Within r²SCAN+rVV10, K2Na2BaP2 (R-3m) is found to have a calculated band gap of 1.28 eV.
Within GGA-PBEsol, LuSbTe (P4/nmm) is found to have a resistivity at 300 K of a square wire 8 nm wide of 46.9 μΩ cm.